Simulation summary

Formula  Case  Method  Remark  Core-level Zn 2p binding-energy shift (relative to its element's mean in the defect-free film) [eV]
In-Ga-Zn oxide (amorphous, 1:2:1 metal atomic ratio)  Zn atom (neighbours O at 1.96, 2.03, 2.09 and 2.17 Å; nearest metal Ga at 2.93 Å), defect-free, melt-quenched sample 5  HSE06 ΔSCF on r2SCAN geometries  not checked against measurements; a learned potential made the glass  0.64